When PrBS3 (space group #2) is calculated with DFT-r2SCAN, the formation energy is -1.41 eV atom⁻¹.
When LiUO3 (space group #161) is calculated with r2SCAN+U, the formation energy is -3.17 eV atom⁻¹. As measured, it has a formation enthalpy of -1522.3 kJ/mol, or -3.1555 eV/atom (298.15 K).
When MgZr2H6 (space group R-3m) is calculated with DFT-r2SCAN, the formation energy is -0.53 eV atom⁻¹.
We ran DFT-r2SCAN on LuRuO4 (space group #14) and found that its formation energy is -2.28 eV atom⁻¹.
When CuFeF6 (space group #14) is calculated with DFT-r2SCAN, the formation energy is -2.15 eV atom⁻¹.
When Ca4SbI5 (space group #12) is calculated with r2SCAN+rVV10, the formation energy is -1.72 eV atom⁻¹.
When Rb3Cu3As2 (space group R-3m) is calculated with DFT-HSE06, the formation energy is -0.37 eV atom⁻¹.
We ran r2SCAN+U+rVV10 on YNiO3 (space group R-3) and found that its formation energy is -2.47 eV atom⁻¹.
When Sr4Fe2Ti2O11 (space group #9) is calculated with DFT-r2SCAN, the formation energy is -2.94 eV atom⁻¹.
When MnFeGaO4 (space group #74) is calculated with DFT-r2SCAN, the formation energy is -1.92 eV atom⁻¹.
When KNaSiF6 (space group #131) is calculated with DFT-PBE, the formation energy is -3.09 eV atom⁻¹.
When CuFeO2 (space group #33) is calculated with DFT-r2SCAN, the formation energy is -1.15 eV atom⁻¹. In experiments on CuFeO2 (hexagonal), the formation enthalpy is -513 kJ/mol (298 K).
We ran DFT-PBE on ScNi2Si3 (space group #139) and found that its formation energy is -0.67 eV atom⁻¹.
When Fe2HfCl10 (space group C2/m) is calculated with r2SCAN+rVV10, the formation energy is -1.52 eV atom⁻¹.
When NaBeCl3 (space group #12) is calculated with r2SCAN0, the formation energy is -1.84 eV atom⁻¹.
We ran DFT-r2SCAN on Sc2Os3Si (space group #194) and found that its formation energy is -0.55 eV atom⁻¹.
When Ba3CeNiO6 (space group R-3c) is calculated with DFT-r2SCAN, the formation energy is -2.80 eV atom⁻¹.
We ran DFT-r2SCAN on TaMnFe (space group Cmcm) and found that its formation energy is -0.07 eV atom⁻¹.
We ran DFT-r2SCAN on LiZn2InSe4 (space group I-4) and found that its formation energy is -0.94 eV atom⁻¹.
We ran r2SCAN+rVV10 on SrLu2O2F4 (space group #164) and found that its formation energy is -4.18 eV atom⁻¹.
When K2MnPoO6 (space group #225) is calculated with PBE+U, the formation energy is -1.38 eV atom⁻¹.
We ran r2SCAN+rVV10 on ScHf2TiTe2 (space group #12) and found that its formation energy is -0.68 eV atom⁻¹.
We ran r2SCAN+rVV10 on Ba2CdPb (space group Fm-3m) and found that its formation energy is -0.61 eV atom⁻¹.
When PbSb2O6 (space group P-31m) is calculated with DFT-PBE, the formation energy is -1.37 eV atom⁻¹.